First-principles data

crystal & system & method & remark & result \\
\hline
amorphous InGaZnO$_{4}$ cooled from the melt at 270 K/ps & O atom (bonded to 3 In and 1 Zn; 3.00 Å from the defect) at an O vacancy (charge +2; the missing O was bonded to 1 In, 1 Ga and 1 Zn; nearest metals Zn at 2.1 Å, In at 2.5 Å, Ga at 3.0 Å, Ga at 3.1 Å and Ga at 3.5 Å) & r²SCAN & not checked against measurements; a learned potential made the glass; without the cell's charged background, about 0.2 eV higher per unit of positive charge; with the core hole its sign may differ & O 1s XPS binding energy shift (initial-state approximation) referenced to the mean of all O sites in the defect-free film 0.26 eV; change in the atom's initial-state O 1s binding energy on introducing the defect 0.46 eV \\
neutral aqueous hydrolysis of GaCl$_{2}$(H$_{2}$O)–AsH$_{2}$ (a cluster mimicking GaAs) at the Ga–As bond & 3 extra explicit H2O, pure water, hydrolysis reaction & PBE0-D3(BJ)/SMD//B3LYP-D4 & this method missed its lab check; the change with temperature is unreliable; the metal has fewer neighbors than in many solids, so may react far more easily than its film; the metal may hold too few waters; ωB97M-V's barriers on metals are below measured ones & base-10 logarithm of the per-bond Eyring rate (s⁻¹) in neat water at 80 °C 3.8; base-10 logarithm of the per-bond Eyring rate (s⁻¹) in neat water at 160 °C 4.3 \\
two-layer PtSe$_{2}$ in antiparallel alignment with one layer translated half the way from AbC AcB to AbC BaC stacking & vertical pressure P$_{z}$ = 2 GPa, site labels in bottom-up order, uppercase anions & rev-vdW-DF2 & not checked against measurements; sensitive to the choice of valence shells & energy (enthalpy) with respect to AbC AcB stacking 50.60 meV per unit cell; interlayer separation measured between the facing planes of atoms 2.722 Å \\
Mo substituting for Si at the asymmetric 60° grain boundary (-9 3 4)/(-5 -1 20) in C11b MoSi2 & lowest arrangement found, 6.63 antisite atoms per nm² & r²SCAN & not checked against measurements; a lower structure may exist & average segregation energy per antisite atom relative to a substitutional site in bulk MoSi$_{2}$ (negative if bound) -3.45 eV \\
the reaction CH2CHC* → CHCHC* + H* on Si-terminated TiSi(210) (axes b < c < a) & - & optB88-vdW//rev-vdW-DF2 & the same calculation in rev-vdW-DF2 missed its lab check & E$_{TS}$ − E$_{IS}$, with the adsorbed reactant as initial state 0.94 eV \\
wurtzite AlN co-doped with Zn (12.5% of cation sites) and Hf (12.5% of cation sites) & zero pressure, one Al$_{36}$Zn$_{6}$Hf$_{6}$N$_{48}$ SQS & HSE & not checked against measurements & unit-cell dimension a 3.198 Å; c lattice parameter 5.015 Å \\
the gas-phase reaction Mo(O)HBr3 → MoOBr2 + HBr & - & ωB97M(2)//ωB97M-V & not checked against measurements; the program warned about an electronic state; the products need a change of spin & ΔH‡_298K for a single step 79.6 kJ mol⁻¹ \\
the gas-phase dissociative electron attachment e⁻ + HfOBr → HfO + Br⁻ & - & r²SCAN-D4//ωB97X-D3(BJ) & not checked against measurements & thermochemical threshold at 0 K 0.80 eV \\
gas-phase dissociative ionization e⁻ + AlMe2(NCO) → AlMe(NCO)⁺ + CH3 + 2 e⁻ & - & B2GP-PLYP-D3(BJ)//ωB97X-D3(BJ) & not checked against measurements & thermochemical threshold at 0 K 10.29 eV \\
non-crystalline In$_{2}$O$_{3}$ & O atom (bonded to 4 In at 2.09 to 2.31 Å) (the lower in coupling of 2 such), quenched structure 3, no defects & HSE06 on r²SCAN geometries & such values missed their lab check; a learned potential made the glass; the sign means little, as η is near 1 & ¹⁷O quadrupolar coupling constant C_Q -4.00 MHz \\
Si(100)-(2×1), with one H on each dimer atom & surface Si atom (bonded to H and 2 Si, and to S of the adsorbate; 0.1 Å above the adsorbate-free surface's top heavy atom) beside reacted COS (inserted into a surface Si-Si bond), coverage 0.85 per nm² & PBEsol ΔSCF on r²SCAN+rVV10 geometries & its lab check passed, but had no case like this; other products may be lower & Si 2p3/2 BE (vs. E$_{vac}$ of the adsorbate-free surface, one-point calibration to experiment) 104.68 eV; Si 2p3/2 chemical shift referenced to the substrate's own Si 2p3/2 line 0.69 eV \\
an O vacancy in amorphous Ga-Zn oxide (Ga:Zn = 1:2) & 156-atom sample no. 6 & DD-PBE0 + transition-state theory with r²SCAN prefactors & a learned potential made the glass; not checked against measurements & E$_{a}$ of defect diffusion in charge state +2, 100–400 °C 1.08 eV; lg(D$_{0}$ / cm² s⁻¹), charge state +2, Arrhenius fit over 100–400 °C -1.6 \\
amorphous SiO$_{2}$ with a surface OH density of 4.1 nm⁻² & Si atom (in a molecule with no bond to the surface; bonded to 2 H and 2 N) of intact adsorbed SiH2(NEt2)2, areal coverage of 0.69 per square nanometer & HSE06 ΔSCF on r²SCAN+rVV10 geometries & not checked against measurements; one small patch, and a learned potential made the glass; the surface is metastable, as it has a lower form & core-level Si 2p3/2 binding-energy shift (relative to Si bonded to 2 H and 2 N in gaseous SiH2(NEt2)2) 0.19 eV \\
the gas-phase dissociation NbMe4 → NbMe3 + CH3 & - & PBE0-D3(BJ)//ωB97X-D3(BJ) & not checked against measurements & bond dissociation energy D_0 2.83 eV \\
Rh(CO) on Si-terminated MnP-type RhSi(011), axes b < a < c & - & RPBE//rev-vdW-DF2 & the same calculation in rev-vdW-DF2 missed its lab check & formation energy ΔE$_{f}$ with respect to solid rhodium and gaseous CH$_{4}$, H$_{2}$O and H$_{2}$ 1.51 eV \\
OH-terminated amorphous HfO$_{2}$ (6.7 OH nm⁻²) & reaction O-H* + MoCl5 → O-MoCl4* + HCl at a full inhibitor layer of aniline (bound by aniline + OH* → C6H6N* + H2O; 4.2 per nm²), A = 1.19 nm², P = 10 Pa & transition-state theory on optB88-vdW//r²SCAN+rVV10 & not checked against measurements; one patch of a glass that a learned potential made; the adsorbed precursor is ionized, so this holds only at about one per cell; with estimated vibrations & log10 of the forward rate constant from the adsorbed state (s⁻¹) at 400 °C -9.1 \\
gas-phase abstraction Ru(PhEt)(chd) + H → Ru(cyclo[C(CHCH3)CHCHCHCHCH])(chd) + H2 & PhEt: ethylbenzene, chd: 1,3-cyclohexadiene & PW6B95-D3(BJ)//ωB97X-D3(BJ) & the same calculation in ωB97M-V missed its lab check on transition metals' reaction enthalpies & enthalpy of reaction at 298 K -66.3 kJ mol⁻¹ \\
ullmannite-type PdSbSe & r2SCAN-optimized geometry & HSE06 + Boltzmann transport with a constant relaxation time & the same calculation in r2SCAN missed its lab check on Hall coefficients for a constant mean free path; the mean Hall coefficient's sign depends on the scattering that is assumed & low-field ordinary Hall constant at 295 K (positive if hole-like) -8.62 ×10⁻¹⁰ m³/C \\
In-Ga-Zn oxide (amorphous, 5:1:3 metal atomic ratio) & O atom (of a hydroxyl; neighbours Ga at 1.90 Å (which has 4 O), Zn at 1.99 Å (4 O); H at 0.966 Å; 0.97 Å from the defect) at interstitial H (charge +1; as a hydroxyl; nearest metals Ga at 2.4 Å, Zn at 2.5 Å, Zn at 2.6 Å, Zn at 3.1 Å and Ga at 3.2 Å) & r²SCAN with a full core hole & such values missed their lab check; a learned potential made the glass; includes a lasting rearrangement of the glass & O K-edge XANES onset shift (same atom, with defect minus without) 1.53 eV; O K-edge XAS spectral centroid relative to that of the same atom in the absence of the defect 0.84 eV \\
methylated silica glass (SiCOH) with three Si atoms per methyl group (simulation cell Si$_{30}$C$_{10}$O$_{55}$H$_{30}$) & reaction Si-CH3 + H2 → Si-H + CH4 of one molecule with one Si-CH3 bond, site selected as typical, Si–C distance 1.83 Å, first shell of 3 O and 1 C for the attacked Si, 3 H and 1 Si for the leaving C, Si–C–neighbor angles 110°, 111°, 112° & r²SCAN+rVV10 & barely checked against measurements; the glass is a bond-switching model; other bonds change too; probably about 0.2 eV too low, to judge by coupled cluster on molecules & reaction barrier measured from the free molecule and the empty glass 2.93 eV; reaction barrier measured from the molecule's most stable state beside the bond 2.94 eV \\
gaseous RuI3 & - & PBE0-D3(BJ) & - & μ 0.17 D; orbital energy of the HOMO, ε$_{HOMO}$ -7.24 eV; calculated frontier orbital energy gap 2.67 eV; zero-point energy, E$_{ZPE}$ 5.0 kJ mol⁻¹; S° at 298 K 402 J/(mol K) \\
clean Ge(001)-(2×1) & reaction NH3(g) → NH2* + H* (dissociative adsorption) at neighbouring atoms of two dimers in one row (bare Ge and bare Ge), 2.56 nm² slab cell & rev-vdW-DF2//r²SCAN+rVV10 & r2SCAN+rVV10 missed its lab check on barriers & forward reaction barrier from the adsorbed state 1.26 eV; energy of the transition state above the separated reactants 0.25 eV; reverse activation barrier E$_{a}$(rev) 0.73 eV \\
ferroelectric t-PbTiO$_{3}$(001) (P4mm) between (001)-oriented platinum plates with no voltage across them & 17 cation planes thick, ending in TiO2, fcc Pt strained to fit the film, abrupt single-domain model, with Sn in place of all the outermost cations at its top interface & RPBE on r²SCAN+rVV10 geometries & not checked against measurements; carriers spilled into the film in r2SCAN+rVV10, so barriers and fields reflect a pinned band edge, not the interface; such voltages were far off in lab checks, mostly with the wrong sign & built-in voltage V$_{bi}$ (top minus bottom electron barrier, D = 0) 0.67 V \\
OH-terminated amorphous TiO$_{2}$ (4.1 OH nm⁻²) & reaction [C2H5O]* + Ru(EtCp)2 → EtCp* + [C2H5O]Ru(EtCp) (Ru(EtCp)2 = bis(ethylcyclopentadienyl)ruthenium) at a full inhibitor layer of ethanol (bound by EtOH + OH* → C2H5O* + H2O; 4.1 per nm²), A = 1.46 nm², P = 10 Pa & transition-state theory on rev-vdW-DF2//r²SCAN+rVV10 & not checked against measurements; no saddle was found; one patch of a glass that a learned potential made; the products lie above the transition state; with estimated vibrations & log10 of the site-normalized net reaction rate in s⁻¹ at 150 °C, with competing channels neglected -25.4; log10 of the site-normalized net reaction rate in s⁻¹ at 250 °C, with competing channels neglected -19.9; log10 of the site-normalized net reaction rate in s⁻¹ at 350 °C, with competing channels neglected -16.1 \\
a-Si$_{3}$N$_{4}$ with 4.3 NH$_{2}$/nm² and 4.3 NH/nm² & MoO2Cl2 adsorbed on a full inhibitor layer of pivalic acid (bound by tBuCOOH + NH2* → C5H9O2* + NH3; 3.4 per nm²), less one molecule per cell,, A = 1.16 nm², P = 10 Pa & transition-state theory on r²SCAN+rVV10 & not checked against measurements; one patch of a glass that a learned potential made; the slab has a lower form; with estimated vibrations & log10 of the equilibrium fractional coverage by the intact molecule at 400 °C, ignoring reactions -7.2 \\
In-Ga-Zn oxide (amorphous, 4:1:1 metal atomic ratio) & O atom (bonded to 3 In and 1 Zn; 2.53 Å from the defect) at an O vacancy (charge +2; the missing O was bonded to 3 In and 1 Zn; nearest metals Zn at 2.1 Å, In at 2.4 Å, In at 2.7 Å, In at 2.8 Å and Ga at 3.2 Å) & HSE06 on r²SCAN geometries & such values missed their lab check; a learned potential made the glass; includes a lasting rearrangement of the glass & ¹⁷O quadrupolar coupling constant C_Q 1.38 MHz \\
F⁻ attack on a Ga(OH)$_{2}$(H$_{2}$O)-OGa(OH)$_{2}$(H$_{2}$O) cluster representing Ga$_{2}$O$_{3}$ with Ga–O bond rupture in aqueous medium & 3 extra explicit H2O, [etchant] = 1 M, incoming ligand coordinates to the metal first & r²SCAN-D4/SMD//B3LYP-D4 & this method missed its lab check; the change with temperature is unreliable; the metal has fewer neighbors than in many solids, so may react far more easily than its film; the metal may hold too few waters; ωB97M-V's barriers on metals are below measured ones; forms with a further bridge, which can be much lower, were left out & log10 of the Eyring rate constant per bond (s⁻¹) at 80 °C and 1 M etchant 8.6 \\
V_O–2H complex near the interface of a-Al$_{2}$O$_{3}$ on a-InGa$_{3}$Zn$_{2}$O$_{8}$ & depth in a-Al$_{2}$O$_{3}$ = 0.7 Å, relative to interface 1 & HSE & one site in one model; a lower structure may be missing; includes a wider rearrangement of the stack; not checked against measurements & E$_{bind}$(2 H) referenced to free atoms, positive for binding, q = +2 for both initial and final states 4.36 eV \\
polar orthorhombic ZrO$_{2}$ with Ge substituting for 6.25% of the cations & polar-phase (001) in-plane lattice, ε$_{∥}$ = +2%, this phase in its lowest-energy epitaxial orientation, single quasirandom Zr$_{30}$Ge$_{2}$O$_{64}$ supercell & r²SCAN+rVV10 & - & mean net Bader charge of Ge 2.52 e; mean net Bader charge of Zr 2.69 e; mean net Bader charge of O -1.34 e \\
In-Ga-Zn oxide (amorphous, 1:1:2 metal atomic ratio) & In atom (bonded to 6 O at 2.03 to 2.44 Å), quenched structure 5, no defects & HSE06 on r²SCAN geometries & such values missed their lab check, which had only other elements; a learned potential made the glass & C_Q (e²qQ/h) of ¹¹⁵In 337 MHz \\
H/Si(001)-(2×1) (H on the remaining sites, one C at the other end of the first atom's dimer) & reaction Cl* + H* → HCl(g) (recombinative desorption) at neighbouring atoms of two dimers in one row (Si-Cl and Si-H), 2.36 nm² slab cell & transition-state theory on HSE06-D3(BJ)//r²SCAN+rVV10 with a CCSD(T) cluster correction & r2SCAN+rVV10 missed its lab check on barriers; a state with two lone dangling bonds may have a lower, spin-polarized form; the saddle may be that of another motion & log10 k (k in s⁻¹) at 400 °C -9.7; log10 k (k in s⁻¹) at 600 °C -4.0; log10 k (k in s⁻¹) at 800 °C -0.5; log10 k (k in s⁻¹) at 1000 °C 2.0 \\
ferroelectric Pca2_1 Hf$_{0.5}$Zr$_{0.5}$O$_{2}$(001) film sandwiched between Ti-terminated TiN(111) electrodes under short-circuit conditions & 8 cation planes thick, ordered alloy, rock-salt TiN strained to fit the film, abrupt single-domain model, polarization counted from cubic fluorite, with 1/6 O added for each outermost cation at its top interface, at the top electrode & PBEsol with a finer k-mesh on r²SCAN+rVV10 geometries & the same calculation in r2SCAN+rVV10 missed its lab check; sensitive to spin; includes any change in the interface's bonding & electron barrier with polarization pointing away from the electrode minus that with it pointing toward the electrode -0.09 eV \\